DFT results

Sr2MgN2 in P21/m by r²SCAN+rVV10 → mean surface energy of the equilibrium shape 0.79 J/m², share of the equilibrium shape on its main form of face 28 %, flatness of the equilibrium shape 1.19, elongation of the equilibrium shape 1.18, sphericity of the equilibrium shape 0.89, formation energy of a 5 nm particle -0.659 eV per atom
Li3YN2 in Ia-3 by DFT (r2SCAN) → formation energy -0.94 eV per atom
tetragonal LiBaAl3N4 in No. 87 by hybrid DFT (HSE06) → calculated band gap 3.29 eV
tetragonal CaPt2Al2 in No. 139 by DFT (r2SCAN) → calculated band gap 0.00 eV
rhombohedral Ti3Pt2C2 in No. 166 by DFT (r2SCAN) → density 10.49 g/cm³, energy above competing phases 92 meV/atom, cohesive energy 6.70 eV/atom, states at Fermi level 0.41 per eV per atom
orthorhombic Hf3AlN in No. 63 by DFT (r2SCAN) → shear modulus 108 GPa, Young's modulus 264 GPa; vs experiment: Hf3AlN (phase not stated): shear modulus = 100 GPa (ceramic), Young's modulus = 246 GPa (ceramic)
orthorhombic MgNiGeO4 in No. 74 by r²SCAN+U → formation energy -2.13 eV per atom
orthorhombic Hf2Sb in No. 58 by DFT (r2SCAN) → formation energy -0.52 eV per atom
orthorhombic La2Ni2Sn3Sb in No. 51 by DFT (r2SCAN) → density 7.66 g/cm³, energy above competing phases 68 meV/atom, cohesive energy 4.41 eV/atom, states at Fermi level 0.44 per eV per atom
NaAs in P21/c by r²SCAN+rVV10 → magnetic moment 0.00 μB per atom
Na15CuMo8O32 in R-3m, (11-20) surface by DFT (r2SCAN) → surface energy 0.60 J/m²
tetragonal Ti3Ru5B2 in No. 127 by DFT (r2SCAN) → formation energy -0.67 eV per atom
orthorhombic Li7Zn4GaN6 in No. 21, missing nitrogen atom by the study of a defect in HSE06 (with r²SCAN's lattice and size correction) → distance of the anion vacancy's deepest level from a band edge, by HSE06 0.33 eV
TlSe-type InGaSe2 by hybrid DFT (HSE06) → calculated band gap 0.11 eV
Nb3W2Si3C in C2/m by r²SCAN+rVV10 → shear modulus 127 GPa, Young's modulus 324 GPa
hexagonal FeRuP in No. 189 by DFT (r2SCAN) → volume 12.8 Å³ per atom